Simulation summary

With DFT (PBE), we obtain for ordered Mo0.375W0.625N in C2/m, monoclinic a ∠(a, c) of the conventional cell of 90.02 deg.

Calculations on BaCaHf2O6 in Pm, monoclinic with DFT (LDA) (remark: doubtful) yield a ∠(a, c) of the conventional cell of 90.10 deg.